Calculations on Y3RuO6 [R-3, #148] with DFT (r2SCAN) yield a ΔHf of -3.1 eV/atom.

Calculations on beta-sodium acid sulfate with DFT (r2SCAN) yield a ΔHf of -1.6 eV/atom. As measured, NaHSO4 (triclinic, P-1) has a formation enthalpy of -1125 kJ/mol.

With DFT (r2SCAN), we obtain for yavapaiite-type BaTi(PO4)2 a ΔHf of -3.0 eV/atom.

With DFT (r2SCAN), we obtain for V3CAs [Cmcm] a ΔHf of -0.6 eV/atom.

Calculations on Ca2GeB2O7 [P-42_1m, #113] with DFT (r2SCAN) yield a ΔHf of -2.8 eV/atom.

With DFT (r2SCAN), we obtain for Si2(CN2)N2 [Aea2, #41] a ΔHf of -0.8 eV/atom.

Calculations on silver(I) hexafluoroarsenate (AgAsF6) [R-3, #148] with DFT (r2SCAN) yield a ΔHf of -2.1 eV/atom.

With DFT (r2SCAN), we obtain for tetragonal BIT a ΔHf of -2.2 eV/atom.